Computed values

crystal, symmetry, system, theory, calculated direct band gap [eV], observed
NaLiCuPS4, I-4, +1.6% biaxial strain in the (001) plane, LDA, 1.914, -
ordered In₀.₅Ga₀.₅S, R3m, -, SCAN+rVV10, 1.424, -
Zn2Cd2SeTe3, Amm2, -, HSE, 1.377, -
B3 beryllium selenide, -, "biaxial ε_∥ = +2.4%, (111) plane", HLE17, 4.760, "unstrained BeSe (zincblende, F-43m): smallest direct gap = 5.5 eV (direct gap at zone centre)"
AlVO4, P2/c, -, HSE, 2.960, -
MgSe, P42/mnm, +1.12% shear strain between [001] and [110], PBEsol+D3(BJ), 2.509, "unstrained MgSe (zinc blende, F-43m): band gap = 4.05 eV (300 K)"
chalcopyrite cadmium silicon phosphide, -, -, DD-PBE0, 1.903, "smallest direct gap = 2.71 eV (chalcopyrite, 90 K, thermoreflectance)"
ordered Cd₀.₂Zn₀.₈Se₀.₂Te₀.₈, R3m, -, HSE, 1.305, -
α-cristobalite GeO2, P41212, -, HISS, 6.832, "GeO2 (rutile, P42/mnm): band gap = 4.68 eV"
BeZnTe2, Pmn21, -, r2SCAN+D3(BJ)-ATM, 2.285, -
ordered Cs₀.₅K₀.₅Cl, R-3m, with the lattice vectors of CsAgCl₂, SCAN0, 5.199, -
Ag₂GeTeO₆, R3, -, r²SCAN, 0.853, -